Calculated properties

formula & space group & system & theory & remark & result \\
\hline
unimolecular decomposition of AcOH(g) to OAc(g) and H(g) & - & parent molecule: acetic acid & CCSD(T)//ωB97X-D3(BJ) & not checked against measurements & bond dissociation energy at 0 K 4.67 eV \\
amorphous In-Ga-Zn oxide (In:Ga:Zn = 2:1:2) & - & O atom (neighbours Ga at 1.95 Å (which has 4 O), Zn at 2.09 Å (4 O), In at 2.13 Å (5 O), In at 2.28 Å (6 O); 2.47 Å from the defect) at an O vacancy (charge +2; the missing O was bonded to 3 In; nearest metals In at 2.2 Å, In at 2.9 Å, In at 3.0 Å, Zn at 3.1 Å and Ga at 3.6 Å) & r²SCAN & not checked against measurements; a learned potential made the glass; without the cell's charged background, about 0.2 eV higher per unit of positive charge; with the core hole its sign may differ & initial-state O 1s binding-energy shift (relative to its element's mean in the defect-free film) 0.59 eV; initial-state O 1s binding-energy shift (relative to the same atom without the defect) 0.50 eV \\
C₂H₄(ads) → CH₂CH(ads) + H(ads) on Mo(110) at an O precoverage of 8.0 nm⁻² & - & simulation cell of 1.12 nm² in the surface plane & harmonic transition-state theory on optB88-vdW//rev-vdW-DF2 & the same calculation in rev-vdW-DF2 missed its lab check on clean surfaces' barriers; the layer rearranges into a higher form than its reference, and a lower one may exist; any barrier to entering the layer is left out & log10 of the reaction probability per collision from the gas (300 °C, if the layer doesn't block it) -0.3 \\
monoclinic HfO2 & P21/c & Re on Hf's site, net spin 1 μB at charge -4 and 0 μB at charge -5 & r²SCAN & an unsure charge correction; such energies were too low in their lab check & vertical photoionization energy (electron release from charge -5) 1.07 eV \\
the gas-phase reaction Mg(hfac)2 → Mg(hfac) + hfac & - & hfac: hexafluoroacetylacetonato & ωB97M(2)//PBE0-D3(BJ) & not checked against measurements & bond dissociation enthalpy at 298 K 539.1 kJ/mol \\
Si & Fd-3m & ordered alloy with Al on 1 of 16 Si sites, neutral Si15Al cell of symmetry F-43m, in shear on (111) along [11-2], other stresses relaxed & RPBE & - & true shear stress (at 21% shear strain) 6.39 GPa; true shear stress (at 24.5% shear strain) 6.66 GPa; true shear stress (at 28% shear strain) 6.84 GPa; true shear stress (at 31.5% shear strain) 6.87 GPa; true shear stress (at 35% shear strain) 6.64 GPa \\
cubic Y2O3 & Ia-3 & F on O's site next to a vacancy of Y, charge -2, on the Y site with 6 O at 2.28 Å, atom: O with 3 Y at 2.13 to 2.24 Å, 2.6 Å from the defect & r²SCAN & - & Bader charge of O (ground state) -1.42 e; change in the Bader charge of O (from the perfect crystal) 0.05 e \\
P4mm BaTiO₃(001) ferroelectric capacitor with NiO₂-terminated LaNiO₃(001) top and bottom electrodes in short circuit & - & 17-cation-layer film, BaO termination, LaNiO₃ (cubic perovskite) strained to the film lattice, abrupt monodomain model & r2SCAN+rVV10 & not checked against measurements; sensitive to spin; a band edge is near the Fermi level in r2SCAN+rVV10, so carriers may spill into the film & out-of-plane electric field in the film (negative if it opposes the polarization) -2.4 MV/cm \\
reaction Ti(N(CH3)2)2N* → Ti(N(CH3)2)2* + N* on N/Ti-terminated TiN(100) & - & - & rev-vdW-DF2 & this method missed its lab check; the program warned about an electronic state & activation barrier from the adsorbed reactant 3.08 eV \\
Cu2O(100) with 5.6 bridging OH per nm² (a model of copper's native oxide) & - & reaction O-H* + HfCpCl3 → O-HfCl3* + CpH (HfCpCl3 = trichloro(cyclopentadienyl)hafnium), 1.43 nm² cell & r2SCAN+rVV10 & - & Bader charge of the reacting O atom at the transition state -1.22 e; Bader charge of the reacting H atom at the transition state 0.42 e; Bader charge of the reacting Hf atom at the transition state 2.50 e \\
cubic aluminum phosphide & - & point defect Si_Al, defect charge +1, conc. 1E20 cm-3, temp. 300 K, relaxation-time approx., w/o free-carrier scattering & PBEsol (partly with r2SCAN force constants) + T-matrix and Boltzmann transport & the same calculation in r2SCAN missed its lab check on dopants that give free carriers; the defect's scattering is probably a little low & phonon frequency (below which 50% of the heat is carried) 2.5 THz; phonon mean free path (below which 50% of the heat is carried) 340 nm \\
amorphous SiO₂ with 4.1 OH per 100 Å² of surface & - & (cyclopentadienyl)tris(dimethylamido)hafnium adsorbed on a full inhibitor layer of butyl(dimethylamino)dimethylsilane (bound by SiMe2(nBu)(NMe2) + H* → SiC6H15* + C2H7N; 2.1 per nm²), less one molecule per cell,, lateral cell area: 1.45 nm² & transition-state theory on ωB97M-V//r2SCAN+rVV10 & not checked against measurements; one patch of a glass that a learned potential made; the slab has a lower form; with estimated vibrations & Arrhenius activation energy of molecular desorption (250 °C) 0.97 eV; log10 of the rate constant of molecular desorption in s⁻¹ (150 °C) 7.5; log10 of the rate constant of molecular desorption in s⁻¹ (250 °C) 9.8; log10 of the rate constant of molecular desorption in s⁻¹ (350 °C) 11.2 \\
Al₂O₃ (alumina) & R3̄c & γ-line for a rigid shift of 1/3[21̄1̄0] on the (011̄2) plane, slip between atomic layers separated by 1.35 Å & PBEsol on r2SCAN geometries & not checked against measurements; a relaxation didn't converge; the crystal came apart on this path, so it's no barrier to slip & unstable stacking fault energy (relaxed only along the normal) 4388 mJ/m² \\
amorphous oxide of In and Ga in the atomic ratio 1:2 & - & O atom (bonded to 2 In and 1 Ga; 3.17 Å from the defect) at an O vacancy (charge 0; the missing O was bonded to 1 In and 2 Ga; nearest metals Ga at 1.4 Å, Ga at 2.0 Å, In at 2.1 Å, Ga at 3.4 Å and Ga at 3.4 Å) & r²SCAN & such values missed their lab check; a learned potential made the glass & quadrupole coupling C_Q of ¹⁷O 5.13 MHz; field-gradient asymmetry η 0.64 \\
0.25 ML O(fcc)/Ir(111)-(2×2) & - & N atom (bonded to 2 C and Ti; one of 2 alike) of intact adsorbed Ti(NMe2)4, surface concentration Γ = 0.98 nm⁻² & r2SCAN ΔSCF on r2SCAN+rVV10 geometries & not checked against measurements; partly dissociated, with a bond stretched by over 18% & core-level N 1s binding-energy shift (relative to N bonded to 2 C and Ti in gaseous Ti(NMe2)4, after adding the adsorbate-free surface's work function) 0.33 eV; initial-state part of the N 1s shift (relative to N bonded to 2 C and Ti in gaseous Ti(NMe2)4, after adding the adsorbate-free surface's work function) 2.12 eV; final-state (screening) part of the N 1s shift (relative to N bonded to 2 C and Ti in gaseous Ti(NMe2)4, after adding the adsorbate-free surface's work function) -1.79 eV \\
solid C20H40Cl2N4Si2 (SMILES CC(C)(C)N1C=CN(C(C)(C)C)[Si]1(Cl)[Si]1(Cl)N(C(C)(C)C)C=CN1C(C)(C)C) & - & molecular crystal in the P21/c structure, primitive cell of 4 formula units & PBE0-D4//rev-vdW-DF2 & the same calculation in rev-vdW-DF2 missed its lab check on differences between like compounds & static sublimation energy (no vibrations) 111.8 kJ/mol; sublimation enthalpy at 298 K (estimated as the static energy minus 2RT) 106.9 kJ/mol; D4 dispersion part of the static sublimation energy 134.0 kJ/mol \\